Formula	Case	Theory	Remark	Result
amorphous InGaZnO4	H atom (neighbours In at 1.89 Å (which has 5 O), In at 2.01 Å (4 O); nearest O at 2.58 and 2.60 Å) at an O vacancy holding two H (charge 0; as two H on metals; the missing O was bonded to 3 In and 1 Zn; nearest metals Zn at 1.9 Å, In at 2.2 Å, In at 2.2 Å, In at 2.3 Å and Zn at 3.0 Å)	r2SCAN	such values missed their lab check, which had only other elements; a learned potential made the glass	quadrupole coupling C_Q of ²H 0.053 MHz; field-gradient asymmetry η 0.17
the reaction AlHCl2* → AlCl2* + H* on W(110)	-	rev-vdW-DF2	this method puts whole depositions too far uphill; a pose with a barely broken bond is lower	reaction energy (each species adsorbed separately) 0.12 eV
cobalt-doped HfO2 in the polar Pca2_1 phase, Co on 6.25% of cation sites with compensating V_O on 3.12% of O sites	stress-free, one quasi-random Hf30Co2O62 cell, single domain, axis 1 the long one and 3 along the polarization as counted from fluorite	r2SCAN	not checked against measurements	piezoelectric constant d33 -1.0 pm/V; piezoelectric constant d31 -3.8 pm/V; piezoelectric constant d32 -2.2 pm/V; piezoelectric constant d15 -3.7 pm/V; piezoelectric constant d24 6.0 pm/V; piezoelectric constant d33,f of a clamped film (along c) -2.73 pm/V
α-NaHg	r2SCAN structure, axes c < a < b	PBEsol + Boltzmann transport with a constant mean free path	the same calculation in r2SCAN missed its lab check; so anisotropic that a polycrystal's value can lie far from the mean	apparent carrier density from the size of the mean Hall coefficient at 295 K 1.48 ×10²² cm⁻³; Hall mobility at 295 K per nm of mean free path 2.39 cm²/(V s)
Ni4/Cu(111)	unreacted with the surface	RPBE	the same calculation in r2SCAN+rVV10 missed its lab check	energy of the heaped or upright form less the flat-lying form 0.27 eV
reaction Ti(CH3)2(Cp)* → Ti(CH3)2* + (Cp)* on Al-terminated Al3Ti(110)	-	harmonic transition-state theory on r2SCAN+rVV10//rev-vdW-DF2	the same calculation in rev-vdW-DF2 missed its lab check on barriers; may include the slab's own magnetism; only an estimate, as no saddle converged	log10 of the forward rate constant in s⁻¹ (200 °C) -1.2; log10 of the forward rate constant in s⁻¹ (300 °C) 1.3; log10 of the forward rate constant in s⁻¹ (400 °C) 3.0
m-phase ZrO2 with P21/c symmetry	clamped to the polar phase's (001) plane at -1% biaxial strain, in its own lowest orientation	r2SCAN+rVV10	-	mean Bader charge of Zr 2.68 e; mean Bader charge of O -1.34 e
amorphous oxide of In and Ga in the atomic ratio 1:1	O atom (of those within 4 Å) whose 1s level changes most at interstitial H (charge -1)	LAK on r2SCAN geometries	such values missed their lab check; a learned potential made the glass; some sites include a lasting rearrangement of the glass; most sites probably have a lower form	size of the quadrupole coupling C_Q of ¹⁷O (mean over 16 sites) 3.69 MHz; size of the quadrupole coupling C_Q of ¹⁷O (lowest of 16 sites) 1.56 MHz; size of the quadrupole coupling C_Q of ¹⁷O (highest of 16 sites) 5.51 MHz; scatter (1σ) of the size of the quadrupole coupling C_Q of ¹⁷O (over 16 sites) 1.19 MHz; size of the quadrupole coupling C_Q of ¹⁷O (mean over the 5 sites where it's bonded to 2 In and 1 Ga) 3.93 MHz; size of the quadrupole coupling C_Q of ¹⁷O (mean over the 6 sites where it's bonded to 1 In and 2 Ga) 4.57 MHz